DFT results

Task: estimate the rev-vdW-DF2 result for Zn on one N site 2.4 Å below the N-terminated ε-TaN(10-11) surface.
Answer: vertical position of Zn above the clean surface's outermost atoms -2.07 Å, Zn displacement from the ideal lattice site 0.37 Å, nearest Zn–N separation 2.30 Å, nearest Zn–Ta separation 2.34 Å, net charge on zinc (Bader partitioning) -0.59 e and maximum relaxation distance of any host atom 0.55 Å